Computed values

SnSi7 in Cmm2
functional: PET-MAD-S 1.6 (machine-learned potential)
formation energy per atom: 0.18 eV atom⁻¹

HfZrAl in Ima2, Vac_Zr× center, 24-atom cell, from the pure elements
functional: DFT (LDA)
formation energy E_f: 3.16 eV